Within r2SCAN with HSE06 band edges, Al(Zn) in zinc rhodium selenide ZnRh₂Se₄ in Fd3̄m, cubic is found to have an unpaired-spin count for q = +1 of 0.00 and an unpaired-spin count for q = 0 of 1.

Within r2SCAN+rVV10, the titanium tantalum sulfide TiTa₂S₆ in C2/m, monoclinic is found to have a ΔEf of -1.30 eV per atom.

Within DFT (r2SCAN), a self-trapped electron in La₂O₂(O₂) in C2/m, monoclinic is found to have a stabilisation energy of the self-trapped state of 2.68 eV, a trap level below the conduction band edge of 4.15 eV and a strain energy of the distorted lattice of 1.47 eV.

Within r2SCAN with HSE06 band edges, V(Si) in SrSi₇N₁₀ in Pc, monoclinic (Wyck. 2a, frac. coords. 0.84 0.4 0.59) is found to have an unpaired-spin count for q = -3 of 1 and an unpaired-spin count for q = -4 of 0.00.

The (110) facet of SeO₂ in P4₂/mbc, tetragonal (terminated by a half-occupied layer of O, with a half-occupied layer of Se, a half-occupied layer of O, a half-occupied layer of Se, 2 O, a half-occupied layer of O and Se beneath, from the bulk band edges) was studied in hybrid DFT (HSE06), where its ionisation energy equals 9.23 eV.

C(Sb) in chalcopyrite MgGeSb₂ (under the most favorable growth conditions for the defect) was studied in r2SCAN+rVV10 with HSE06 band edges, where its formation energy in the 0 charge state with the Fermi level at the valence band maximum equals 2.77 eV and its formation energy in the -1 charge state with the Fermi level at the valence band maximum equals 2.79 eV.

Within DFT (r2SCAN), the (10-2) surface of Pb2NbO2(SeO3)2Cl in P21 (ending in O (out of OSe) over Se (out of OSe) and O) is found to have a calculated band gap at the surface of 2.77 eV.

The (122) surface of C6H4AgN5 in P-1 (ending in AgCN5H3 over C5H, from the bulk band edges) was studied in r2SCAN+rVV10, where its E_vac − E_CBM equals 2.99 eV.

Se(In) in magnesium indium selenide Mg₂In₂Se₅ in P3̄m1, trigonal (under the most favorable growth conditions for the defect) was studied in r2SCAN+rVV10 with HSE06 band edges, where its formation energy in the +1 charge state with the Fermi level at the valence band maximum equals 1.21 eV, its formation energy in the 0 charge state with the Fermi level at the valence band maximum equals 1.47 eV, its formation energy in the -1 charge state with the Fermi level at the valence band maximum equals 2.36 eV, its formation energy in the -2 charge state with the Fermi level at the valence band maximum equals 4.02 eV and its formation energy in the -3 charge state with the Fermi level at the valence band maximum equals 5.61 eV.

Within r2SCAN+rVV10, the tin niobium fluoride SnNbF₇ in P2₁/m, monoclinic is found to have a single-layer ionisation potential of 7.58 eV, a 1L electron affinity of 3.59 eV, a layer thickness z_max − z_min from atomic coordinates of 3.89 Å, a bulk layer spacing d of 4.87 Å and a minimum interatomic separation between neighbouring layers of 2.73 Å.

Within hybrid DFT (HSE06), a N(O)-Ti(Hf) pair in HfSiO₄ in I4₁/amd, tetragonal is found to have a total magnetisation (charge state -3) of 2 μB.

The (111) surface of ZnCr2Te4 in Fd-3m (ending in half a plane of Cr over Zn) was studied in r2SCAN+rVV10, where its Δz of surface Cr (positive away from the slab center) equals -0.26 Å.

Within DFT (r2SCAN), the (001) facet of intermetallic CoPd in Cmcm, orthorhombic (CoPd-terminated, with CoPd beneath) is found to have a Δz of surface Co (positive away from the slab center) of -0.01 Å and a Δz of surface Pd (positive away from the slab center) of -0.06 Å.

Within DFT (r2SCAN), the (110) facet of β-AgAlO₂ (Ag-terminated, with Ag and O beneath, from the bulk band edges) is found to have an E_vac − E_CBM of 4.28 eV.

A neutral N vacancy in Fe3PtN in Pm-3m (N-rich) was studied in DFT (r2SCAN), where its defect formation enthalpy ΔHf equals 0.70 eV.

The (110) facet of Li₄Sr₃Si₂N₆ in C2/m, monoclinic (terminated by a half-occupied layer of Sr, with N beneath, from the bulk band edges) was studied in hybrid DFT (HSE06), where its E_vac − E_CBM equals -0.97 eV.

A N(O)-Sn(In) pair in indium gallium zinc oxide InGaZnO₄ in P2/m, monoclinic (ordered mixed crystal) was studied in hybrid DFT (HSE06), where its E(+/0) - E_VBM equals 0.93 eV and its donor ionization energy (+/0) equals 2.05 eV.

The (112̄0) facet of copper tin phosphide Cu₄SnP₁₀ in R3m, rhombohedral (terminated by a half-occupied layer of Cu₂P₆, with Cu₂SnP₄ beneath, from the bulk band edges) was studied in hybrid DFT (HSE06), where its ionisation energy equals 6.04 eV.

Within r2SCAN+rVV10, the (20-1) surface of Ge3As2P in C2/m (ending in P over 2 As) is found to have a cleavage energy Ecl of 20.9 meV/Å² and a direction-averaged surface stress (tensile positive) of 0.4 N/m.

Within r2SCAN with HSE06 band edges, V(Zn) in ordered Mg₀.₁₂₅Zn₀.₈₇₅Se in F4̄3m, cubic (4b site (0.5, 0.5, 0.5)) is found to have an unpaired-spin count for q = +2 of 0.00, an unpaired-spin count for q = -1 of 1 and an unpaired-spin count for q = -2 of 0.00.

Within r2SCAN with HSE06 band edges, interstitial H in Rb2ThF6 in P-62m (in the growth that favours it most) is found to have a formation energy in the +1 charge state with the Fermi level at the valence band maximum of -3.25 eV, a formation energy in the 0 charge state with the Fermi level at the valence band maximum of 3.21 eV and a formation energy in the -1 charge state with the Fermi level at the valence band maximum of 8.60 eV.

A Li(Ga)-Hᵢ pair in β-Ga₂O₃ was studied in DFT (r2SCAN), where its complex binding energy ((Li(Ga)–Hᵢ)⁺ formed from Li(Ga)⁰ + Hᵢ⁺, positive means attraction) equals 0.88 eV, its complex binding energy ((Li(Ga)–Hᵢ)⁰ formed from Li(Ga)⁻ + Hᵢ⁺, positive means attraction) equals 1.16 eV and its complex binding energy ((Li(Ga)–Hᵢ)⁻ formed from Li(Ga)²⁻ + Hᵢ⁺, positive means attraction) equals 1.40 eV.

The (111) facet of half-Heusler TiPtGe (Ti-terminated, with Pt beneath, from the bulk band edges) was studied in hybrid DFT (HSE06), where its ionisation energy equals 4.17 eV.

Within hybrid DFT (HSE06), Taᵢ in M'-YTaO₄ in P2/c, monoclinic is found to have an E(2+/+) - E_VBM of 3.64 eV, an E_CBM - E(2+/+) of 2.04 eV, an E(+/0) - E_VBM of 4.46 eV, a donor ionization energy (+/0) of 1.22 eV, an acceptor ionization energy (0/−) of 4.74 eV and an E_CBM - E(0/−) of 0.94 eV.

Neutral V(Al) in barium aluminum arsenide BaAl₂As₂ in P2₁/c, monoclinic (4e site (0.44, 0.01, 0.77), under Al-rich conditions) was studied in r2SCAN+rVV10, where its defect formation enthalpy ΔHf equals 2.18 eV.

Within DFT (r2SCAN), the (001) facet of intermetallic Sc₈RhPd₂ in C2/m, monoclinic (Sc-terminated, with ScPd beneath) is found to have a Δz of surface Sc (positive away from the slab center) of -0.18 Å.

The (011̄20) facet of CdGa₄Sb₄S in R3m, rhombohedral (CdS-terminated, with Ga₄Sb₄ beneath, from the bulk band edges) was studied in r2SCAN+rVV10, where its E_vac − E_CBM equals 4.26 eV.

Within DFT (r2SCAN), Y and Zn on each other's sites in intermetallic YZn₁₂ in I4/mmm, tetragonal (charge: 0) (remark: ends as another defect, in which an exchanged atom lies far from the site that it was given) is found to have a formation energy of a close antisite pair of 1.81 eV.

A Mg(Hf)-Fᵢ pair in monoclinic HfO₂ in P2₁/c, monoclinic was studied in hybrid DFT (HSE06) (remark: Mg_Hf–F_i(-1) can rearrange into a lower defect; Mg_Hf–F_i can rearrange into a lower defect; the host may rearrange around F_i(0); F_i can rearrange into a lower defect), where its complex binding energy (neutral defects, positive means attraction) equals 0.45 eV.

Within r2SCAN with HSE06 band edges, V(As) in MgGa₂SiAs₄ in I4̄2m, tetragonal (under the most favorable growth conditions for the defect) is found to have a formation energy in the +3 charge state with the Fermi level at the valence band maximum of 2.08 eV, a formation energy in the +2 charge state with the Fermi level at the valence band maximum of 2.06 eV, a formation energy in the +1 charge state with the Fermi level at the valence band maximum of 1.94 eV, a formation energy in the 0 charge state with the Fermi level at the valence band maximum of 2.79 eV, a formation energy in the -1 charge state with the Fermi level at the valence band maximum of 3.71 eV and a formation energy in the -2 charge state with the Fermi level at the valence band maximum of 5.20 eV.

Within r2SCAN+rVV10 with HSE06 band edges, V(P) in MgSnAsP in I2₁2₁2₁, orthorhombic is found to have an E(+/0) - E_VBM of 0.65 eV, a donor ionization energy (+/0) of 1.06 eV, an acceptor ionization energy (0/−) of 0.89 eV and an E_CBM - E(0/−) of 0.83 eV.

Eu(La) in LaPS₄ in I4₁/acd, tetragonal (8b site (0, 0.25, 0.12)) was studied in r2SCAN+rVV10 with HSE06 band edges, where its unpaired-spin count for q = 0 equals 6 and its unpaired-spin count for q = -1 equals 7.